We ran DFT-PBEsol on ZB AlN containing 16.7% boron and 16.7% lutetium (cation basis) (unstressed, disorder represented by a single Al32B8Lu8N48 quasirandom cell) (remark: not checked against measurements) and found that its a-axis lattice constant is 4.396 Å. When a Ga atom (bonded to 5 O; 3.15 Å from the defect) at interstitial H (charge +1; as a hydroxyl; nearest metals Ga at 2.4 Å, In at 2.6 Å, Ga at 2.7 Å, Ga at 3.1 Å and Ga at 3.2 Å) in amorphous In-Ga-Zn oxide (In:Ga:Zn = 3:2:1) is calculated with HSE06 on r2SCAN geometries (remark: such values missed their lab check; a learned potential made the glass; includes a lasting rearrangement of the glass; the sign means little, as η is near 1), the ⁷¹Ga NMR quadrupolar coupling parameter C_Q is -4.9 MHz. We ran DFT-r2SCAN on K_i diffusion in rutile germanium dioxide (path: the lowest for long-range travel along one line, charge +1) (remark: not checked against measurements) and found that its migration barrier is 0.25 eV, its activation volume for migration (positive when the barrier increases with pressure) is 1.1 Å3, its biaxial strain sensitivity of the activation energy for migration, (001) plane, tension positive is -22 meV/%, its min. dE_m/dε over orientations (uniaxial stress ∥ [100], tensile ε > 0) is -32 meV/% and its largest (most positive) strain coefficient of the migration energy among orientations, under uniaxial tension along [100] is 20 meV/%. We ran PBE0-D3(BJ)//ωB97X-D3(BJ) on the gas-phase dissociative ionization e⁻ + Y(NHMe)3 → Y(NHMe)2 + NHMe⁺ (rearranged) + 2 e⁻ (remark: not checked against measurements) and found that its thermochemical reaction threshold ΔE(0 K) is 9.73 eV. We ran PBE0-D3(BJ)/SMD//B3LYP-D4 on Si–P bond cleavage of the SiH2(OH)–PH2 cluster (P-doped Si model) by NH2O⁻ in water (1 M etchant, 3 more waters treated explicitly, associative channel) (remark: this method missed its lab check) and found that its Gibbs free energy of the reactant complex relative to the separated reactants at 25 °C is -20.8 kJ/mol, its Gibbs free energy change at 25 °C from the separated reactants to transition state 1 (Si-O bond-forming step) is 14.4 kJ/mol, its relative Gibbs energy of intermediate 1 (adduct, 25 °C, separated reactants = 0) is -8.6 kJ/mol, its Gibbs free energy change ΔG on going from the separated reactants to the second TS (Si–P scission) at 25 °C is 6.6 kJ/mol, its ΔG of the second intermediate vs. separated reactants (bond broken, new group bound to the center, 25 °C) is -15.0 kJ/mol and its Gibbs energy ΔG of transition state 3 (hydrogen transfer step) with respect to infinitely separated reactants at 25 °C is -16.3 kJ/mol. When the N adatom on the (100) surface of titanium nitride [Fm-3m, #225] (unreconstructed, with the step along [010], on the vicinal (501) surface with terraces 10.5 Å wide, one N per 8.4 Å of step, with N at the step, bonded to 1 N of the terrace, 1 Ti of the terrace and 1 Ti of the step's edge) is calculated with DFT-PBEsol (remark: not checked against measurements; on a coarse k-mesh; may be a saddle), the site energy referenced to the most favourable position at the step is 1.74 eV. We ran BEEF-vdW on rescaled rev-vdW-DF2 geometries on outward diffusion of Cl at the Si-terminated C49-TiSi2(021) surface (axes a < c < b, 1.2 Cl atoms/nm², from its most stable site 2.37 to 4.73 Å deep to that up to 2.37 Å deep) (remark: not checked against measurements; the real surface would probably be partly covered by its own adatoms; metastable, as a structure with a displaced host atom lies over 1 eV lower; the saddle leads to a state with a displaced host atom; not the effective barrier, as the route passes a lower minimum that would trap the atom) and found that its energy of the saddle point relative to the starting site, without zero-point energy is 0.72 eV. When a Si vacancy near the interface of HfO2 on Si(001) (1.7 Å into the Si from interface 1, the upper (001) face of Si against HfO2, at a site bonded to 4 Si) is calculated with TASK (remark: one site in one model; the defect moves or rebonds away from this site; includes a wider rearrangement of the stack; not converged with the cell's size; the same calculation in HSE06 missed its lab check), the Fermi energy relative to the Si VBM at which charge states +1 and 0 are equally stable is 0.30 eV. When the C_Si–C_i pair in 4H-silicon carbide [P63mc, #186] (4H polytype, charge +1, spin 1/2, on the quasi-cubic site of Si, about Cs symmetry, nucleus: Si with 4 C at 1.87 to 1.89 Å, 2.75 Å from the atom with the most spin, mean of 2 alike) is calculated with DFT-HSE06, the ∫(ρ↑ − ρ↓) dV over the atom's Voronoi cell is 0.028 electrons, the integrated s spin density inside the atomic PAW sphere is 0.006 electrons, the p-projected spin magnetization within the atom's PAW sphere is 0.013 electrons and the d-orbital spin population in the atom's PAW sphere is 0.003 electrons. When the breaking of the silicon-hydrogen bond in SiH(GeH3)(OH)-H (a molecular model of SiGe) by the F⁻ ion in water (1 M etchant, 3 more waters treated explicitly, associative channel) is calculated with ωB97M-V/C-PCM//B3LYP-D4 (remark: this method missed its lab check; rough, as its top isn't a saddle), the free energy of activation ΔG_act (25 °C, max. rise from reactants or any prior minimum) is 75.0 kJ/mol and the log₁₀(k_TST/s⁻¹) per bond (25 °C, [etchant] = 1 M) is -0.3. We ran PBEsol at r2SCAN's lattice on O on As's site next to O on As's site in zinc-blende AlAs [F-43m] (charge +2, C2v symmetry, local vibrational mode: the highest of 10 found about its light atoms, shared by the defect's O and O) (remark: further local modes may be missing) and found that its ω_harm (64-site cell, 1 k-point) is 497 cm^-1. We ran optB88-vdW//rev-vdW-DF2 on the reaction Ru(C2H5)Cp(CO)2* + O* → Ru(CH3CH)Cp(CO)2* + OH* on Ru(10-11) (remark: this method puts whole depositions too far uphill; an adsorbate's ring lies on the surface, and has nearly left its metal) and found that its surface reaction energy ΔE, each adsorbate in its own cell is -0.59 eV. We ran binary-encounter-Bethe (BEB) theory on G0W0 levels//ωB97X-D3(BJ) on gaseous CuCl(N2) (name: chloro(dinitrogen)copper) (remark: not checked against measurements) and found that its total electron-impact ionization cross section at 70 eV is 9.22 Å², its total electron-impact ionization cross section at 100 eV is 9.54 Å², its total electron-impact ionization cross section at 200 eV is 8.55 Å², its total electron-impact ionization cross section at 500 eV is 5.71 Å² and its total electron-impact ionization cross section at 1000 eV is 3.68 Å². When the Ge_Y–N_O pair in cubic yttrium oxide (charge +1, C1 symmetry, local vibrational mode: the highest of 4) is calculated with PBEsol at r2SCAN's lattice (remark: its lab check passed, but had no case like this), the harmonic frequency is 643 cm^-1. We ran PW6B95-D3(BJ)//ωB97X-D3(BJ) on the reactant complex of the gas-phase protolysis Rh(hfac)(CO)2 + (CH3)2NNH2 → Rh(CH3N(CH3)NH)(CO)2 + Hhfac (singlet; Hhfac: hexafluoroacetylacetone (enol), hfac: hexafluoroacetylacetonate) (remark: not checked against measurements) and found that its enthalpy relative to the separated reactants at 298 K is -28.7 kJ/mol. When P bound to the Si vacancy in dinickel silicide [Pnma, #62] (P neighboring 9 Ni, incl. Si vacancy formation, μ_P from P2(g), μ_Si from pure Si) is calculated with r2SCAN+rVV10 on rescaled r2SCAN geometries (remark: not checked against measurements), the solution energy without ZPE correction is -0.74 eV and the impurity solution energy after r2SCAN zero-point correction is -0.71 eV. We ran HSE06 on r2SCAN+rVV10 geometries on layered hexagonal (held flat) AlN with Mg on 8.33% of the cation sites and Zr on 8.33% of the cation sites (clamped to the wurtzite phase's (0001) plane at +2% biaxial strain, one quasi-random Al40Mg4Zr4N48 cell) (remark: not checked against measurements) and found that its valence-band edge referenced to that of the wurtzite film, with anion-site alignment is 0.93 eV and its E_CBM − E_CBM(wurtzite film), aligned at the anions is 0.07 eV. We ran LC-ωPBE-D3(BJ)/SMD//B3LYP-D4 on Si-Si scission by OH⁻(aq) (Si model cluster: Si(SiH3)(OH)2-SiH3) (1 M etchant, 6 more waters treated explicitly, associative channel) (remark: this method missed its lab check) and found that its free energy of activation ΔG_act (25 °C, max. rise from reactants or any prior minimum) is 52.5 kJ/mol and its log₁₀(k_TST/s⁻¹) per bond (25 °C, [etchant] = 1 M) is 3.6. We ran PBEsol on HSE06 geometries on a Si dangling bond (backed by three C) with N in place of the Si (charge 0; 1.1 Å into the 4H-SiC from the interface at the Si face (0001) of 4H-SiC; nearest its centre are N at 0.0 Å, C at 1.6 Å and C at 1.6 Å) in a stack of SiO2 on the polar faces of 4H-SiC (remark: atoms' shifts narrowly missed their lab check; one small model of the interface) and found that its mean defect-induced chemical shift of the silicon 2p binding energy (initial state, 2 atoms, lower-valued of 2 environments at 3.0 Å from the defect centre) is 0.12 eV, its initial-state Si 2p BE shift due to the defect for the atom with the higher of 2 distinct values 3.0 Å from its center is 0.18 eV, its defect-induced initial-state Si 2p core-level shift for one atom 3.1 Å from the defect center is 0.17 eV, its defect-induced initial-state Si 2p core-level shift for one atom 3.2 Å from the defect center is 0.25 eV, its initial-state ΔBE(O 1s) due to the defect (avg. of 2 atoms, 3.3 Å from defect center) is -0.05 eV and its initial-state ΔBE(C 1s) due to the defect (avg. of 2 atoms, 3.3 Å from defect center) is -0.05 eV. When Cl_i diffusion in tungsten mononitride [Pm-3m, #221] (stable configuration: substitutional Cl on the N sublattice plus the ejected N atom) is calculated with PBEsol + harmonic transition-state theory on rescaled r2SCAN geometries and vibrations (remark: not checked against measurements; the lowest interstitial has a host atom off its site, which may take a high barrier to reach; in the undisturbed crystal it would dissolve less, bind to vacancies much more strongly and perhaps move faster; one saddle of the network is mostly a move of host atoms, with an assumed prefactor; a lower path may have been missed), the log10 of the diffusion coefficient in m²/s at 100 °C is -73.3, the log10 of the diffusion coefficient in m²/s at 400 °C is -44.2, the log10 of the diffusion coefficient in m²/s at 800 °C is -30.7, the Arrhenius activation energy Ea of diffusion at 400 °C is 4.84 eV and the log10 of the diffusion pre-exponential factor D0 (m²/s) at 400 °C is -8.0. We ran DFT-r2SCAN on an O atom (bonded to 2 In and 1 Ga; to 3 In and 1 Ga without the defect; 2.99 Å from the defect) at interstitial H (charge +1; as a hydroxyl; nearest metals In at 2.8 Å, In at 2.9 Å, In at 2.9 Å, In at 3.0 Å and In at 3.0 Å) in amorphous InGaZnO_x (In/Ga/Zn molar ratio 10/1/1) (remark: such values missed their lab check; a learned potential made the glass; includes a lasting rearrangement of the glass) and found that its C_Q(¹⁷O) is 2.56 MHz and its quadrupole asymmetry parameter η is 0.64. When the tellurium vacancy in the core of the 30° Te-core Shockley partial in cadmium telluride [F-43m, #216] (Burgers vector 1/6⟨112⟩, line direction ⟨110⟩, glide plane (111), lowest-energy core found, one defect per 18.5 Å of line) is calculated with DFT-r2SCAN (remark: not checked against measurements), the ε(+2/0) − E_VBM in the bulk is 0.78 eV. When a struck Ga lattice atom in gallium antimonide [F-43m, #216] (7.57 eV transferred to an atom coordinated to 4 Sb, single event, 144 atoms per cell, 0 K, initial momentum along [0.27 -0.77 1], 48° off the direction to a bonded atom, Ga lying 4.2 Å downrange at a lateral offset of 1.1 Å) is calculated with r2SCAN molecular dynamics, the PKA displacement at t = 59.82 fs is 2.18 Å, the PKA displacement at t = 88.35 fs is 2.92 Å, the PKA displacement at t = 135.44 fs is 3.70 Å, the PKA displacement at t = 195.44 fs is 4.20 Å, the PKA displacement at t = 292.94 fs is 4.94 Å and the PKA displacement at t = 435.44 fs is 5.36 Å. When a struck O lattice atom in IGZO (layered, Ga/Zn-ordered structure, axes b < a < c, bonded to 2 Ga and 2 Zn, 182-atom cell at 0 K, kicked about 3° off the line of one of its bonds, towards that neighbour, 3° from pointing at a bonded neighbour, 82° from the c axis, on a line that passes 0.1 Å from the Ga atom 1.9 Å ahead, one trajectory after a recoil of 35.7 eV) is calculated with RPBE on r2SCAN geometries (remark: not checked against measurements), the stored defect energy after relaxation is 5.70 eV.